According to HSE06 (on a learned potential's structures, which DFT didn't relax again where its forces were small, with any size correction from that potential's own relaxations, and in HSE06's lattice), orthorhombic LaBO₃ (remark: here with no correction for the supercell's size) has a migration barrier for O by vacancies in all three directions, by HSE06 of 1.38 eV.
At the r2SCAN level, interstitial N in theta-TaN [P-6m2] shows a binding energy of one added N atom of -4.14 eV, a volume that one added N atom takes up of 11.8 Å³ and a change of the cell's net moment with one N atom added of 0.00 μB.
At the HSE06 level, Sc₂TlP [R3̄m] shows a density of 6.15 g/cm³ and an energy above competing phases of -16 meV/atom.
According to HSE06, Rb₂Pt(BrO₃)₆ [R3̄] has a calculated band gap of 4.21 eV.
According to r2SCAN, a (1 0 1)-oriented YZr₃N₄ surface [C2/m] has an adsorption energy of whole H2O in r2SCAN of -0.68 eV.
At the r2SCAN level, a neutral O vacancy in ThTi2O6 [C2/m] shows a change of the net moment by a vacancy of 0.00 μB.
According to r2SCAN, Sb₂SiTe₄ [R3̄m] has a shear modulus of 19 GPa and a Young's modulus of 44 GPa.
At the r²SCANh level, Ba₅Bi₂O₂ [Pnma] shows an energy of formation of -1.94 eV/atom.